Simulation summary

The (115) surface of intermetallic Mg2Ga (I4/mmm) was studied in r²SCAN (remark: perhaps lowered by a distortion), where its surface energy equals 0.64 J/m2. Within PBE, the (010) surface of Ba2La7In3N3 (Cmmm) is found to have a surface energy of 0.52 J/m2. The (110) surface of PtO (P42/mmc) was studied in r2SCAN+rVV10, where its surface energy equals 1.68 J/m2. Within r²SCAN, the (10-11) surface of magnesium stannide (Mg2Sn) (P-62m) is found to have a surface energy of 0.62 J/m2. The (100) surface of cesium nickel germanide (CsNiGe) (Pnma) (non-spin-polarized) was studied in r²SCAN, where its surface energy equals 0.33 J/m2. The (210) surface of calcium platinum nitride (Ca3PtN) (Pm-3m) was studied in r2SCAN+rVV10, where its surface energy equals 0.98 J/m2. Within PBE, the (11-20) surface of IrTe (P63/mmc) is found to have a surface energy of 0.16 J/m2. The (10-10) surface of CdGeI3 (P-31m) was studied in r2SCAN+D4 (remark: perhaps lowered by a distortion), where its surface energy equals 0.11 J/m2. Within r²SCAN, the (001) surface of Pt13Cu2Zn5 (P2/m) is found to have a surface energy of 1.52 J/m2. The (001) surface of strontium copper nickel nitride (Sr2CuNiN2) (P2_1/m) was studied in r²SCAN, where its surface energy equals 1.35 J/m2. Within r²SCAN, the (100) surface of actinium platinum phosphide (AcPtP) (P2_13) is found to have a surface energy of 0.98 J/m2. Within PBE, the (010) surface of AgCd4Te5 (Imm2) is found to have a surface energy of 0.19 J/m2.